{"compound": "ordered In0.8Ga0.2P0.6Sb0.4", "space_group": "R3m, No. 160", "method": "r2SCAN meta-GGA", "lattice constant a [Å]": 4.293, "lattice constant c [Å]": 53.09, "density [g/cm³]": 5.087, "mean distance to the nearest neighbour [Å]": 2.588, "shortest distance from Sb to its first shell of neighbours [Å]": 2.649, "longest distance from Sb to its first shell of neighbours [Å]": 2.820}
{"compound": "TlTeH", "space_group": "P-1, No. 2", "system": "+1.6% biaxial strain in the (100) plane", "method": "rVV10", "lattice constant a [Å]": 4.548, "lattice constant b [Å]": 4.630, "lattice constant c [Å]": 10.07, "density [g/cm³]": 6.060, "mean distance to the nearest neighbour [Å]": 2.221, "shortest distance from H to its first shell of neighbours [Å]": 0.753}
{"compound": "ordered NaIn0.5Ga0.5S2", "space_group": "I-4, No. 82", "method": "r2SCAN meta-GGA", "lattice constant a [Å]": 6.400, "lattice constant c [Å]": 9.618, "density [g/cm³]": 3.024, "mean distance to the nearest neighbour [Å]": 2.429}
{"compound": "Rb3K3Hg3Te2Se", "space_group": "Imm2, No. 44", "system": "at 2 GPa", "method": "r2SCAN meta-GGA", "lattice constant a [Å]": 5.694, "lattice constant b [Å]": 17.13, "lattice constant c [Å]": 8.120, "density [g/cm³]": 5.492, "mean distance to the nearest neighbour [Å]": 3.415, "shortest distance from Rb to its first shell of neighbours [Å]": 3.350}
{"compound": "ordered Mg0.5Hg0.5Te", "space_group": "P3m1, No. 156", "system": "at 4 GPa", "method": "r2SCAN meta-GGA", "lattice constant a [Å]": 4.487, "lattice constant c [Å]": 7.303, "density [g/cm³]": 6.261, "mean distance to the nearest neighbour [Å]": 2.733, "shortest distance from Hg to its first shell of neighbours [Å]": 2.773, "longest distance from Hg to its first shell of neighbours [Å]": 2.775}
{"compound": "CdAlGaSe3Te", "space_group": "P1, No. 1", "system": "+3% biaxial strain in the (100) plane", "method": "r2SCAN meta-GGA", "lattice constant a [Å]": 5.758, "lattice constant b [Å]": 6.159, "lattice constant c [Å]": 7.054, "density [g/cm³]": 4.712, "mean distance to the nearest neighbour [Å]": 2.490, "shortest distance from Ga to its first shell of neighbours [Å]": 2.440}
{"compound": "double perovskite CaHe2ZrF6", "method": "r2SCAN meta-GGA", "lattice constant a [Å]": 8.539, "density [g/cm³]": 2.703, "mean distance to the nearest neighbour [Å]": 2.240}
{"compound": "Nb2C", "space_group": "P-3m1", "system": "-2.4% uniaxial strain along [0001]", "expt.": "unstrained Nb2C (Mo2C type, P-3m1): density 7.85 g/cm³ (x-ray); unstrained Nb2C (Mo2C type, pseudohexagonal, P-3m1): a = 3.128, c = 4.974 Å", "method": "r2SCAN meta-GGA", "lattice constant a [Å]": 3.150, "lattice constant c [Å]": 4.863, "density [g/cm³]": 7.860, "mean distance to the nearest neighbour [Å]": 2.192, "shortest distance from C to its first shell of neighbours [Å]": 2.192, "longest distance from C to its first shell of neighbours [Å]": 2.192}